Formula & Symmetry & Case & Theory & Result & experiment \\
\hline
(111) Fe$_{6}$GeB$_{2}$ surface & Immm & - & DFT (r2SCAN) & surface energy γ 1.85 J/m^2 & - \\
PtGeSe & Pca2$_{1}$ & - & DFT (r2SCAN) & crystal density 10.33 g/cm3; E$_{compound}$ − E$_{competing}$ phases -187 meV per atom; energy of cohesion 4.64 eV atom⁻¹ & density = 10.52 g/cm³ (orthorhombic, X-ray density) \\
LiBC$_{4}$N$_{4}$ & P$\bar{4}$3m & - & DFT (r2SCAN) & net magnetization 0.00 μB/atom & - \\
Mg$_{4}$MnB$_{10}$ & P6/mmm & - & DFT (r2SCAN) & crystal density 3.12 g/cm3; E$_{compound}$ − E$_{competing}$ phases 26 meV per atom; energy of cohesion 5.01 eV atom⁻¹; DOS at E$_{F}$ 0.25 per eV per atom & - \\
(0001) Fe$_{6}$CoGe surface & R$\bar{3}$m & - & DFT (r2SCAN) & WF 4.61 eV & - \\
BaGe$_{2}$ & Pnma & - & r²SCAN+rVV10 & net magnetization 0.00 μB/atom & - \\
Rb$_{2}$Te$_{2}$ & Pbam & - & hybrid DFT (HSE06) & calculated E$_{g}$^dir 1.74 eV & - \\
Li$_{4}$ZnN$_{2}$ & Immm & - & DFT (r2SCAN) & incompressibility 50 GPa & - \\
Zr$_{5}$NbC$_{6}$ & C2/m & - & DFT (r2SCAN) & shear modulus G 185 GPa; modulus of elasticity in tension 444 GPa & - \\
LaAlSi$_{2}$ & P$\bar{3}$m1 & - & DFT (r2SCAN) & shear modulus G 42 GPa; modulus of elasticity in tension 107 GPa & - \\
CdZn$_{4}$S$_{5}$ & P3m1 & - & DFT (r2SCAN) & incompressibility 73 GPa & - \\
monoclinic Pt$_{3}$Si & - & - & DFT (r2SCAN) & net magnetization 0.00 μB/atom & - \\
ScTe2 & Immm & - & r²SCAN+rVV10 & shear modulus G 28 GPa; modulus of elasticity in tension 73 GPa & - \\
Sr$_{2}$MgWO$_{6}$ & I4/m & - & DFT (r2SCAN) & V/N 12.4 Å³ per atom & - \\
TlSeS & C2 & (110) surface & r²SCAN+rVV10 & surface energy γ 0.29 J/m^2 & - \\
NH$_{4}$CaCl$_{3}$ & Pmc2$_{1}$ & - & DFT (r2SCAN) & V/N 16.5 Å³ per atom & - \\